Computed values

Crystal, Case, Functional, Remark, Total kinetic energy of the slab atoms after 515.3 fs [eV]
clean Si(100)-p(2×2) (buckled dimers) + 13.5 F/nm², "one impact of a neutral 50 eV Ar atom, normally incident, offset 0.1 Å from the centre of the widest interatomic gap at the top, straight-line path 1.44 Å from the F 0.5 Å below the top and 0.89 Å from the Si 3.5 Å below the top, T_s = 0 K, depth positive into the host from its highest atom, negative above", r²SCAN molecular dynamics, "one trajectory, not a mean", 2.55